{"formula": "Ca4Pd4AsP3", "sg": "Fmm2, No. 42", "xc": "PET-OMat-S (machine-learned potential)", "formation enthalpy [eV atom⁻¹]": -0.99}
{"formula": "rhombohedral BiFeO3", "sg": "R3c, No. 161", "case": "substitutional Cu on the Fe site, substituted fraction x = 1/8", "xc": "r²SCAN+rVV10", "net spin magnetic moment per cell [μB]": 3, "maximum site-projected spin moment [μB]": 3.872}
{"formula": "(001)-oriented V2Rh3 surface", "sg": "Immm, No. 71", "case": "t_film = 13.7 Å", "xc": "PBEsol", "E_vac − EF [eV]": 4.39}
{"formula": "wakefieldite (YVO4)", "case": "substitutional Ge on the vanadium site, substituted fraction x = 1/6", "xc": "OFR2", "net spin magnetic moment per cell [μB]": 1, "maximum site-projected spin moment [μB]": 0.158}